Crystal & Space group & Method & Result \\
\hline
RbNaVI6 & P312 & r2SCAN+U+rVV10 & hull distance 165 meV atom⁻¹; D$_{calc}$ 4.02 g/cc; formation energy with SOC -0.816 eV atom⁻¹ \\
LiGa(CO3)2 & R-3 & r²SCAN & Ga quadrupolar coupling magnitude 1.67 MHz; highest Ga NQR frequency 0.837 MHz; carbon electric field gradient (V$_{zz}$) 3.01 ×10²¹ V/m²; η of the EFG at C 0.00; oxygen electric field gradient (V$_{zz}$) 12.7 ×10²¹ V/m²; η of the EFG at O 0.92 \\
KZnPdCl6 & C2 & r2SCAN+rVV10 & splitting between the top valence band and the next same-spin band 0.86 eV \\
Ca2Rh3PtGe4 & P-4m2 & r²SCAN & mean net atomic charge of Ca from Bader analysis 1.43 e; mean net atomic charge of Rh from Bader analysis -0.83 e; mean net atomic charge of Pt from Bader analysis -0.94 e; mean net atomic charge of Ge from Bader analysis 0.14 e \\
NbTi$_{6}$Sb & No. 38 & r²SCAN & total magnetic moment per atom 0.0 μB per atom \\
C$_{6}$H$_{4}$BrHgNO$_{2}$ & No. 15 & r2SCAN+rVV10 & Bader volume averaged over N sites 12.7 Å³; Bader volume averaged over H sites 5.8 Å³; Bader volume averaged over Hg sites 22.8 Å³; Bader volume averaged over C sites 9.0 Å³; Bader volume averaged over O sites 16.7 Å³; Bader volume averaged over Br sites 35.7 Å³ \\
Na$_{4}$SeO$_{5}$ & No. 79 & r2SCAN shifted to the HSE06 gap & long-wavelength limit of the optical refractive index n$_{∞}$ 1.67; ion-clamped dielectric constant 2.80; RI at 589 nm 1.70; double refraction at long wavelengths 0.116; refractive-index anisotropy at 589 nm 0.131; Abbe number 31 \\
CsTlSn2Cl6 & C2/c & r2SCAN+rVV10 & Cs 5p orbital occupancy per atom 6.0; Cs 5p-band center vs. VBM (occupied states) -7.05 eV; Tl 6s orbital occupancy per atom 1.9; Tl 6s-band center vs. VBM (occupied states) -4.03 eV; Tl 6p orbital occupancy per atom 0.7; Sn 5s orbital occupancy per atom 1.8 \\